With PBEsol on HSE06 geometries, we obtain for the (Mg_B + O_N) complex in hexagonal boron nitride (at the measured lattice, charge +1, spin 1/2, about Cs symmetry, nucleus: B with 3 N at 1.42 to 1.45 Å, 1.42 Å from the atom with the most spin, mean of 2 alike) an isotropic hyperfine parameter a for ¹¹B of -7.39 MHz, a b(¹¹B) (A∥ = a + 2b) of 2.32 MHz, a boron-11 quadrupole coupling constant (QCC) of 3.49 MHz and a Voronoi atomic spin population ρ of 0.005 electrons.